Computed values

DD-r²SCANH gives trigonal CsCdCoH6 in P312, No. 149 (under 6 GPa pressure) (remark: doubtful: the k-points may have missed a band edge, or a crossing of bands) a calculated band gap of 4.19 eV.
r2SCAN predicts that cubic Co3GaC in Pm-3m, No. 221 has a calculated band gap of 0.00 eV.
DD-RSH-CAM gives tetragonal LaBiAl2O6 in P4/mmm, No. 123 a calculated band gap of 4.94 eV.
SCAN0 gives hexagonal MgCdZnSe3 in P6_3mc, No. 186 (under 3 GPa pressure) a calculated band gap of 3.17 eV.
r2SCAN gives rhombohedral GeSi8C in R3m, No. 160 (-3% [11-20] uniaxial strain) a calculated band gap of 0.00 eV.
LDA predicts that monoclinic RbLiH2Br2Cl2 in C2, No. 5 (+2.4% [010] uniaxial strain, lateral dimensions fixed) has a calculated band gap of 4.35 eV.
r²SCAN+SOC predicts that Sr2Cu2Al in R-3m (-1.2% biaxial strain in the (0001) plane) has a calculated band gap of 0.00 eV.
DD-RSH-CAM predicts that monoclinic Zn2HgP6F6 in C2/m, No. 12 has a calculated band gap of 1.82 eV.
r2SCAN predicts that trigonal sodium titanium disulfide in P-3m1, No. 164 has a calculated band gap of 0.00 eV.
GW (G₀W₀@HSE06) predicts that bcc sulfur hexafluoride in Im-3m, No. 229 (under 6 GPa pressure) has a calculated band gap of 13.41 eV.
PBEsol gives tetragonal BaAu4Bi4 in I4/m, No. 87 (using the CaAu4Bi4 cell parameters) a calculated band gap of 0.00 eV.
PBEsol+D3(BJ) predicts that carbon tetrafluoride phase II has a calculated band gap of 9.41 eV.
HSE12 gives tetragonal Sr2Pt3ZnGe4 in P-4m2, No. 115 a calculated band gap of 0.00 eV.
mBEEF gives trigonal VMo2TaSe8 in P3m1, No. 156 (+0.75% [11-20] uniaxial strain) a calculated band gap of 0.00 eV.
HSE06 predicts that Mn3TeO8 in P2 has a calculated band gap of 0.00 eV.
r2SCAN predicts that cubic Sr2ZrHfO6 in Fm-3m, No. 225 has a calculated band gap of 4.11 eV.
PBEsol gives tetragonal H4Pb2CuO4Br2 in P4mm, No. 99 a calculated band gap of 0.15 eV.
B3PW91 gives delafossite CuInO2 in R-3m (+1.12% shear strain between [0001] and [11-20]) a calculated band gap of 2.08 eV.
HSE06 predicts that stannite-type copper zinc germanium sulfide (+3% [001] uniaxial strain, lateral dimensions fixed) has a calculated band gap of 1.70 eV. Measurements on unstrained Cu2ZnGeS4 (stannite, I-42m) find a band gap of 2.25 eV (300 K, direct).
PBEsol predicts that orthorhombic La4PtSe3 in Cmmm, No. 65 (+0.5% [010] uniaxial strain) has a calculated band gap of 0.00 eV.
HSE06 gives orthorhombic InGaPSb in P222_1, No. 17 (+3% biaxial strain parallel to (001)) (remark: doubtful: the run may have ended in a false, metastable or unconverged electronic or spin state) a calculated band gap of 0.00 eV.
rev-vdW-DF2 gives ZrPt2Se5Te in Cm a calculated band gap of 0.23 eV.
HSE06 gives tetragonal BaNdMn2O5 in P4/mmm, No. 123 a calculated band gap of 0.00 eV.
SCAN predicts that zinc blende SiSn has a calculated band gap of 0.72 eV.